First-principles data

We ran r2SCAN on AgSi2As3 (space group Imm2) and found that its shear modulus is 32 GPa and its Young's modulus is 84 GPa.
We ran r2SCAN on Dy₂MgSi₂ (space group No. 127) and found that its bulk modulus is 83 GPa.
When ScZrC₂ (space group No. 166) is calculated with r2SCAN, the net moment is 0.0 μB per atom.
We ran r2SCAN on MoRe5B2 (space group Amm2) and found that its net moment is 0.0 μB per atom.